Task: estimate the GW (G0W0 from r²SCAN) result for Mo substituting for V in MgVO3 in Cmcm (1 in 6).
Answer: calculated HOMO-LUMO energy gap ΔE_HL 2.729 eV

Q: What does r²SCAN+D3(BJ) give for As on the Se site in HfZr2S4Se2 in P-3m1 (1 in 8) (remark: doubtful: the moment doesn't fit the electron count, so bands are partly filled on this k-mesh)?
A: The calculated HOMO-LUMO energy gap ΔE_HL is 0.000 eV.

Q: What does HSE give for Pt on the Bi site (6-fold site) in pilsenite (Bi4Te3) (1 in 16)?
A: The calculated HOMO-LUMO energy gap ΔE_HL is 0.000 eV.

Task: estimate the optB88-vdW result for Ti on the Ca site in Ca3Bi2Sb in P63/mcm (5.56% Ti).
Answer: calculated HOMO-LUMO energy gap ΔE_HL 0.000 eV

Q: What does r²SCAN give for a neutral Fe vacancy in RuFeP4 in P2/m (24-atom cell)?
A: The calculated HOMO-LUMO energy gap ΔE_HL is 0.044 eV.

Task: estimate the PBEsol+D3 result for Se on the As site (site 2 of 4) in In2AlAs2Sb in Cm (12.5% Se).
Answer: calculated HOMO-LUMO energy gap ΔE_HL 0.000 eV

Task: estimate the HISS result for a neutral vacant P site (site 1 of 2) in KNaMg2P2 in P4mm (24-atom cell).
Answer: calculated HOMO-LUMO energy gap ΔE_HL 0.000 eV

Task: estimate the GGA-PBEsol result for In substituting for Pb (site 2 of 3) in Pb4Se3Te in Imm2 (1 in 16).
Answer: calculated HOMO-LUMO energy gap ΔE_HL 0.000 eV

Task: estimate the GGA-PBEsol result for Co on the Ti site in tetragonal SrTiO3 in I4/mcm (1 in 8).
Answer: calculated HOMO-LUMO energy gap ΔE_HL 0.000 eV

Q: What does r²SCAN give for Sn substituting for V in LaVO4 in P21/c (1 in 4)?
A: The calculated HOMO-LUMO energy gap ΔE_HL is 1.123 eV.

Q: What does GGA-PBEsol give for a neutral Li interstitial defect in RbIrPoO6 in P312 (27-atom cell)?
A: The calculated HOMO-LUMO energy gap ΔE_HL is 0.000 eV.

Q: What does GGA-PBEsol give for a neutral Cu-on-As antisite in RbNaCuAs in P21/m (32-atom cell)?
A: The calculated HOMO-LUMO energy gap ΔE_HL is 0.139 eV.